Calculated properties

When NiAs-type CoS(10-10) in P63/mmc (thickness t = 5.7 Å) is calculated with rev-vdW-DF2, the computed energy gap is 0.00 eV.